Simulation summary

Calculations on orthorhombic SnPd (001) (12.6 Å slab) with rev-vdW-DF2 yield a work function of 4.35 eV.
Calculations on B2 MnNi (110) (10.1 Å slab) with vdW-DF2 yield a work function of 4.42 eV.
Calculations on BiIn (100) [#129] (9.7 Å slab) with GGA-PBE yield a work function of 4.04 eV.
With GGA-PBEsol, we obtain for MoP₄ (001) [#15] (10.8 Å slab) a work function of 4.90 eV.
With r²SCAN, we obtain for Mo₂N (11-20) [#166] (7.3 Å slab) a work function of 4.05 eV. Experiment gives Mo2N (phase not stated) a work function of 5.33 eV.
With GGA-PBE, we obtain for In (101) [#139] (16.6 Å slab) a work function of 3.83 eV. When In (I4/mmm) is measured, the work function is 4.09 eV (polycrystal, photoelectric effect).
With rVV10, we obtain for a sheet of 1T-TiSSe [P3m1] (2 layers) a work function of 5.58 eV.
Calculations on PtIr₃ (010) [#59] (3.8 Å slab) with GGA-PBE yield a work function of 5.83 eV.
With GGA-PBE, we obtain for Ni₂Ti₂GeSi (100) [#31] (3.7 Å slab) a work function of 4.38 eV.
With LDA, we obtain for NiCoSi₂As₂ (11-20) [#160] (8.2 Å slab) a work function of 4.76 eV.
With GGA-PBE, we obtain for CuAl (11-20) [#166] (9.6 Å slab) a work function of 4.30 eV.
Calculations on a (001) film of HfC (thickness ≈ 9 Å, Ta substituted for the outermost Hf) with GGA-PBE (remark: doubtful) yield a work function of 3.84 eV.
Calculations on WZrGe₂Si₂ (010) [#38] (7.1 Å slab) with r2SCAN+D3(BJ) yield a work function of 4.02 eV.
With r2SCAN+rVV10, we obtain for Ni₂WTi (110) [#123] (5.6 Å slab) (remark: doubtful) a work function of 4.18 eV.
Calculations on the (100) surface of CoPtGeSi [P21] (4.8 Å film) with GGA-PBEsol yield a work function of 4.87 eV.
With GGA-PBE, we obtain for Ti₂SiGe (100) [#12] (8.9 Å slab) a work function of 3.73 eV.